Cd3SnSe4 in I-42m was studied in r²SCAN, where its directional harmonic mean hole mass ⟨1/mh*⟩⁻¹ equals 0.770 mₑ.

A sheet of Sc2S2BrI in Pmm2 (1 layer) was studied in LDA, where its directional harmonic mean hole mass ⟨1/mh*⟩⁻¹ equals 0.336 mₑ.

IrSnSe in P21/c was studied in LDA, where its directional harmonic mean hole mass ⟨1/mh*⟩⁻¹ equals 0.342 mₑ.

Within SCAN, CsKSiH6 in F-43m is found to have a directional harmonic mean hole mass ⟨1/mh*⟩⁻¹ of 1.639 mₑ.

Be2Zn2TeS3 in Cm was studied in HSE06 (remark: doubtful), where its directional harmonic mean hole mass ⟨1/mh*⟩⁻¹ equals 0.357 mₑ.

Within r²SCAN+rVV10, GaGeSe in R-3m is found to have a directional harmonic mean hole mass ⟨1/mh*⟩⁻¹ of 0.200 mₑ.

Cd4Se3Te in Cm was studied in LAK, where its directional harmonic mean hole mass ⟨1/mh*⟩⁻¹ equals 0.316 mₑ.

YNbSe4 in I41/a was studied in r²SCAN, where its directional harmonic mean hole mass ⟨1/mh*⟩⁻¹ equals 0.838 mₑ.

MgAl2SnO6 in R3 was studied in r²SCAN (remark: doubtful), where its directional harmonic mean hole mass ⟨1/mh*⟩⁻¹ equals 1.808 mₑ.

Within HSE06, Ca3MgF8 in Pm-3m is found to have a directional harmonic mean hole mass ⟨1/mh*⟩⁻¹ of 1.990 mₑ.

Pb4CdSTe4 in R-3m was studied in r²SCAN+rVV10, where its directional harmonic mean hole mass ⟨1/mh*⟩⁻¹ equals 0.250 mₑ.

Cs2ThIBr5 in I4mm was studied in PBEsol, where its directional harmonic mean hole mass ⟨1/mh*⟩⁻¹ equals 1.036 mₑ and its excess enthalpy over a mechanical mixture of Fm-3m Cs2ThI6 and Fm-3m Cs2ThBr6 equals 2.954 meV atom⁻¹.